Within r2SCAN+rVV10, ClIZn in Pmm2, #25 is found to have a formation energy of -1.0 eV per atom.
Within PBE, plumboselite (O$_{5}$Pb$_{3}$Se) in Cmc2$_{1}$, #36 is found to have a density of 7.20 g/cm³, an energy above competing phases of -16 meV/atom and a cohesive energy of 4.08 eV/atom. Experiment gives it a density of 7.98 g/cm³ (orthorhombic, X-ray density).
Within r²SCAN, ThCoGe in Pnma is found to have a magnetic moment of 0.3 μB per atom.
Within r2SCAN+rVV10, Au$_{2}$KNaO$_{4}$ in P$\bar{1}$, #2 is found to have a formation energy of -0.9 eV per atom.
Within PBE, Cs2LiGdI6 in P63mc is found to have a volume of 45 Å³ per atom.
F$_{6}$KLuPb in P$\bar{6}$, #174 was studied in PBE, where its density equals 6.77 g/cm³, its energy above competing phases equals 39 meV/atom and its cohesive energy equals 4.84 eV/atom.
Within G0W0 from HSE06, lanthanum chromite in R3̄c, No. 167 is found to have a least direct gap within one spin by G0W0 from HSE06 of 4.97 eV, a splitting of the conduction edge between the spins by G0W0 from HSE06 of 0.00 eV, a band gap by G0W0 from HSE06 of 4.92 eV and a splitting of the valence edge between the spins by G0W0 from HSE06 of 0.00 eV. Measurements on LaCrO3 (Pnma) find a band gap of 3.21 eV (powder).
Within r2SCAN+U+rVV10, WTcCl6 in C2/m is found to have a largest atomic moment of 1.89 μB, a magnetisation of 0.00 T and a lead of parallel spins over the best other order of -17 meV per magnetic atom.
Cu$_{11}$O$_{6}$ in P$\bar{3}$m1, #164 was studied in r²SCAN, where its volume equals 13 Å³ per atom.
Within r²SCAN, CaClGaO$_{2}$ in C2/m, #12 is found to have a magnetic moment of 0.0 μB per atom.
Within r²SCAN, Al17Mo4S32 in R3m is found to have a volume of 18 Å³ per atom.
Zn7In11Ge7P25 in P1 was studied in HSE06, where its computed least direct gap equals 1.76 eV.